Computed values

Na3MoO3F3 (R3) by r²SCAN0 → theoretical energy band gap 6.63 eV
Sn2GePb5 (Cmm2), +2% biaxial strain in the (001) plane by DFT-HSE06 → theoretical energy band gap 0.00 eV
scandium sesquiselenide (Pnma), +4.5% (001) biaxial strain, out-of-plane dimension fixed by PBE0+SOC → theoretical energy band gap 1.82 eV [experimental value: unstrained Sc2Se3 (Fddd): band gap 2.13 eV]
Mg3Cd2ZnS6 (P-4m2) by DFT-HSE06 → theoretical energy band gap 3.31 eV
ZrTaSeTe3 (P3m1), +1% equibiaxial strain in (0001) by HSE06+D3(BJ) → theoretical energy band gap 0.00 eV
InGa3NP2As (Pmm2) by HSE03 → theoretical energy band gap 0.40 eV
TiTaCu (P4/nmm), at 9 GPa by vdW-DF-cx → theoretical energy band gap 0.00 eV
KCaAs (P4/nmm), cell parameters taken from KCaP by DFT-r2SCAN → theoretical energy band gap 2.15 eV